{"compound": "the aqueous cleavage of the Ge-H bond of GeH(GeH3)2-H (a cluster model of germanium) by NH2O⁻", "system": "3 further explicit waters, etchant at 1 mol/L, direct path with no adduct", "method": "ωB97M-V/SMD//B3LYP-D4", "remark": "this method missed its lab check", "Gibbs energy of the reactant complex relative to the separated reactants (25 °C) [kJ/mol]": 21.7, "Gibbs energy of the transition state relative to the separated reactants (Ge-O forms, Ge-H breaks and 2 H transfers, 25 °C) [kJ/mol]": 126.0, "Gibbs energy of the product complex relative to the separated reactants (25 °C) [kJ/mol]": 25.1}